Computed values

LDA predicts that Cl6CuNa2Sn (#146) has a DOS within ~0.2 eV of EF of 0.208 states/eV per atom.